formula & symmetry & case & method & result \\
\hline
K2CuNbS4 & Fddd & Zn substituting for Cu, 1 in 4 & r²SCAN+rVV10 & substitution energy 0.86 eV \\
NaCaP & F$\bar{4}$3m, no. 216 & (110) surface plane, 9.5 Å film & sX-LDA & electron affinity 2.75 eV \\
Sr2ZnGe2OS6 & P-421m & N substituting for S (next to 1 Ge), 1 in 12 & r2SCAN meta-GGA & lattice constant a 9.441 Å; lattice constant c 6.125 Å; mean distance from the doped site to its nearest neighbour 1.814 Å; change in volume per atom -1.470 % \\
YCuSi & P-6m2 & (11-20) surface, 12.2 Å film & r2SCAN meta-GGA & density of states within about 0.2 eV of the Fermi level 0.534 states/eV per atom \\